Crystal, Symmetry, System, Method, Remark, Energy to exchange two nearby atoms [eV]
Cu₂S (cuprous sulfide), "P4₃2₁2, #96", "Cu/S site exchange, charge: 0", DFT-r2SCAN, "ends as another defect, in which an exchanged atom lies far from the site that it was given", 2.30
Fe₅SiB₂, "I4/mcm, #140", "B/Si site exchange, charge: 0", DFT-r2SCAN, -, 1.48
Zr₃GeO, "Cmcm, #63", "Ge/Zr site exchange, charge: 0", DFT-r2SCAN, -, 4.70
CaCuBi, "P6₃/mmc, #194", "Ca/Cu site exchange, charge: 0", r2SCAN+rVV10, "ends as another defect, in which an exchanged atom lies far from the site that it was given", 3.14
tetragonal Ba₂CoSi₂O₇, -, "Co/Si site exchange, charge: 0", r2SCAN+U, -, 2.46
BaAgP₃O₉, "P2₁2₁2₁, #19", "Ag/Ba site exchange, charge: 0", DFT-r2SCAN, -, 1.11
orthorhombic palladium disulfide, -, "Pd/S site exchange, charge: 0", r2SCAN+rVV10, -, 2.99
MoAl5, P6322, "Al and Mo on each other's sites, charge: 0", DFT-r2SCAN, -, 2.25